r2SCAN+rVV10 shifted to the HSE06 gap predicts that YDyS2Br2 in Pmm2 (remark: 4f levels left out) has an E_onset (direct absorption, α = 1/μm) of 4.23 eV, a calculated absorption edge offset above Eg of 0.43 eV, an E_onset (direct absorption, α = 10/μm) of 4.37 eV, a 589 nm absorption coefficient due to k-conserving transitions of 0.00 per μm and an ideal solar conversion efficiency of a 0.5 micron thick PV cell without phonon-assisted absorption of 0.0 %.

DFT-r2SCAN predicts that Rh5NpCaP2 in P4/mmm has a main component Vzz of the EFG tensor at Ca of -3.25 ×10²¹ V/m², a Ca-site field-gradient asymmetry parameter of 0.07, a magnitude of e²qQ/h at the Ca site of 3.21 MHz, a Ca NQR frequency ν_NQR (highest line) of 0.687 MHz, a main component Vzz of the EFG tensor at P of 5.33 ×10²¹ V/m² and a P-site field-gradient asymmetry parameter of 0.03.

DFT-r2SCAN predicts that TaCaK5P4 in Cc has a r²SCAN bandgap excluding SOC of 1.65 eV.

r2SCAN+rVV10 predicts that LiClO4·3H2O in P6_3mc has an electron effective mass m* of 0.59 m_e.